Computed values

With ωB97M-V/SMD//B3LYP-D4, we obtain for hydrolysis of Si(CH2Cl)(CH3)2-OSiH3 at the Si-O bond by H2O with H3PO4 as helper, in water (cluster model of a silylated oxide or low-k film) (direct reaction in 1 M etchant without forming an adduct, 3 extra explicit solvent waters) (remark: this method missed its lab check; the change with temperature is unreliable) a ΔG‡(80 °C, largest rise from reactants or any earlier minimum) of 114.4 kJ mol⁻¹, a log10(k_Eyring/s⁻¹) per bond at 80 °C with 1 mol/L etchant of -4.1, a ΔG‡(160 °C, largest rise from reactants or any earlier minimum) of 130.3 kJ mol⁻¹ and a log10(k_Eyring/s⁻¹) per bond at 160 °C with 1 mol/L etchant of -2.8. Calculations on Si–C bond cleavage by aqueous F⁻ in the low-k organosilicate cluster model Si(OH)3-CH3 (no added explicit water, 1 mol L⁻¹ etchant, associative reaction path) with ωB97M-V/SMD//B3LYP-D4 (remark: this method missed its lab check; the change with temperature is unreliable; B3LYP-D4 and ωB97M-V disagree, so the saddle may be misplaced; with so few waters the barrier may be far off) yield a ΔG‡(80 °C, largest rise from reactants or any earlier minimum) of 113.6 kJ mol⁻¹ and a log10(k_Eyring/s⁻¹) per bond at 80 °C with 1 mol/L etchant of -3.9. Calculations on the aqueous cleavage of the Si-Ge bond of SiH(OH)2-GeH3 (a cluster model of SiGe) by water (helped by H3PO4) (3 further explicit waters, etchant at 1 mol/L, associative path) with ωB97M-V/SMD//B3LYP-D4 (remark: this method missed its lab check; the change with temperature is unreliable; ωB97M-V's barriers for Ge and SiGe are far above those from measured etch rates) yield a ΔG‡(80 °C, largest rise from reactants or any earlier minimum) of 98.8 kJ mol⁻¹, a log10(k_Eyring/s⁻¹) per bond at 80 °C with 1 mol/L etchant of -1.7, a ΔG‡(160 °C, largest rise from reactants or any earlier minimum) of 115.9 kJ mol⁻¹ and a log10(k_Eyring/s⁻¹) per bond at 160 °C with 1 mol/L etchant of -1.0. With ωB97M-V/SMD//B3LYP-D4, we obtain for the aqueous reaction ZrF3-OSi(OH)3 + HCl (Zr–O cleavage, Zr silicate cluster model) (1 M pre-complexed etchant, +3 explicit H2O, new metal-ligand bond forms first) (remark: this method missed its lab check; the change with temperature is unreliable; the metal has fewer neighbors than in many solids, so may react far more easily than its film; the metal may hold too few waters; ωB97M-V's barriers on metals are below measured ones; forms with a further bridge, which can be much lower, were left out) a ΔG‡(80 °C, largest rise from reactants or any earlier minimum) of 40.4 kJ mol⁻¹ and a log10(k_Eyring/s⁻¹) per bond at 80 °C with 1 mol/L pre-associated etchant of 6.9.